Calculated properties

Calculations on Ca2 Cu3 Mg2 (space group C2/m) with r²SCAN yield a width of the hyperbolic region of 0.00 eV and a mean interband ε″ (800–2500 nm) of 38.